{"compound": "CaNi5B2", "space_group": "Immm", "method": "r2SCAN meta-GGA", "bulk modulus [GPa]": 164}
{"compound": "Ti5WAl2", "space_group": "I4/mmm", "method": "r2SCAN meta-GGA", "bulk modulus [GPa]": 134}